Computed values

DFT (r2SCAN) gives monoclinic ordered Cs0.5K0.5TlO (space group Cm) a minimum optical phonon frequency ω_min at the Γ point (imaginary modes negative) of 47.02 cm-1.